formula & symmetry & case & method & remark & result \\
\hline
BaReO$_{3}$ & #221 & P$_{O}$, sublattice concentration 1/24 & GGA-PBE & doubtful & DOS near E$_{F}$ (about ±0.4 eV) 0.551 states/eV per atom \\
Ta6Ni16Si7 & Fm-3m & - & GGA-PBEsol & - & DOS near E$_{F}$ (about ±0.4 eV) 0.615 states/eV per atom \\
SrCuP & P63/mmc & Ge substituting for P, 1 in 8 & r²SCAN & - & DOS near E$_{F}$ (about ±0.4 eV) 0.136 states/eV per atom \\
NbWSe$_{2}$Te$_{2}$ & #156 & I$_{Te}$ (next to 3 Nb), sublattice concentration 1/8 & vdW-DF & - & DOS near E$_{F}$ (about ±0.4 eV) 0.323 states/eV per atom \\
TaNbRu6 & P4/mmm & - & r²SCAN & - & DOS near E$_{F}$ (about ±0.4 eV) 1.074 states/eV per atom \\
CoNiAl2 & P4/mmm & - & revPBE & - & DOS near E$_{F}$ (about ±0.4 eV) 0.555 states/eV per atom \\
ordered Sn$_{0.25}$Si$_{0.25}$Ge$_{0.5}$ & #156 & - & GGA-PBEsol & - & DOS near E$_{F}$ (about ±0.4 eV) 0.119 states/eV per atom; max. Γ phonon freq. (computed cell) 376.9 cm-1; energy relative to the composition-weighted average of SnSi$_{3}$ and SnGe$_{3}$ in their P3m1 forms 6.737 meV/atom \\
W$_{3}$VS$_{8}$ & #25 & - & GFN1-xTB (tight binding) & - & DOS near E$_{F}$ (about ±0.4 eV) 0.383 states/eV per atom \\
Ta$_{5}$NbN$_{6}$ & #25 & Nb$_{Ta}^{×}$ (site 1 of 3), cell size N$_{atoms}$ = 24 & r²SCAN & - & DOS near E$_{F}$ (about ±0.4 eV) 0.057 states/eV per atom \\
InCu$_{3}$O$_{2}$ & #166 & Mg$_{Cu}$, sublattice concentration 1/12 & GGA-PBE & doubtful & DOS near E$_{F}$ (about ±0.4 eV) 0.174 states/eV per atom \\
Mg$_{14}$ZnGa & #38 & Cu$_{Mg}$ (site 7 of 7), sublattice concentration 1/28 & PBE+D3 & - & DOS near E$_{F}$ (about ±0.4 eV) 0.342 states/eV per atom \\
Zr$_{3}$Cu$_{4}$Si$_{2}$ & #157 & - & GGA-PBEsol & - & DOS near E$_{F}$ (about ±0.4 eV) 0.388 states/eV per atom \\
Nb$_{2}$VCN$_{2}$ & #38 & - & WC & - & DOS near E$_{F}$ (about ±0.4 eV) 0.501 states/eV per atom \\
HfMo$_{2}$ & #227 & Sc$_{Hf}$, 25% Sc-doped & GGA-PBEsol & - & DOS near E$_{F}$ (about ±0.4 eV) 0.672 states/eV per atom \\
ordered Mo$_{0.5}$W$_{0.5}$FeGa$_{2}$Ge$_{2}$ & #121 & - & LDA & - & DOS near E$_{F}$ (about ±0.4 eV) 0.704 states/eV per atom; spin polarization near the Fermi level -22.67 %; maximum spin magnetic moment on a single atom 1.511 μB \\
IrO$_{2}$ & #136 & V$_{O}^{×}$, cell size N$_{atoms}$ = 24 & GGA-PBEsol & - & DOS near E$_{F}$ (about ±0.4 eV) 0.476 states/eV per atom \\